First-principles data

AlN, N-site Cl (Cl_{N}), charge +1, spin 1/2, about Cs symmetry, nucleus: N with 4 Al at 1.85 to 1.93 Å, 1.85 Å from the atom with the most spin, mean of 2 alike
functional: r2SCAN on HSE06 geometries
C_Q(¹⁴N): -0.24 MHz
net spin within the atom's Voronoi cell: 0.057 electrons

GaN, F-F pair (F_{i}–F_{i}), charge -1, spin 1/2, about Cs symmetry, nucleus: N with 3 Ga at 1.90 to 1.96 Å, with the most spin
functional: r2SCAN on HSE06 geometries
C_Q(¹⁴N): 3.78 MHz
net spin within the atom's Voronoi cell: 0.793 electrons

beta-Si3N4 in P63/m, No. 176, Al-H pair (Al_{Si}–H_{i}), charge -1, spin 1/2, about Cs symmetry, nucleus: N with 2 Si at 1.70 Å and 1 Al at 1.84 Å, 2.37 Å from the atom with the most spin
functional: HSE06 hybrid DFT
remark: this charge is never the stable one; the sign means little, as η is near 1
C_Q(¹⁴N): -1.57 MHz
η_EFG: 0.94

orthorhombic Si2N2O in Cmc21, No. 36, B-vacancy pair (B_{Si}–Va_{O}), charge 0, spin 1/2, about C1 symmetry, nucleus: N with 3 Si at 1.72 to 1.73 Å, 1.73 Å from the atom with the most spin
functional: r2SCAN on HSE06 geometries
C_Q(¹⁴N): -2.01 MHz
net spin within the atom's Voronoi cell: 0.069 electrons

h-BN, B-site C (C_{B}), at the measured lattice, charge 0, spin 1/2, about C3v symmetry, nucleus: N with 3 B at 1.44 to 1.45 Å, 2.89 Å from the atom with the most spin, mean of 3 alike
functional: r2SCAN on HSE06 geometries
C_Q(¹⁴N): -0.10 MHz
net spin within the atom's Voronoi cell: 0.011 electrons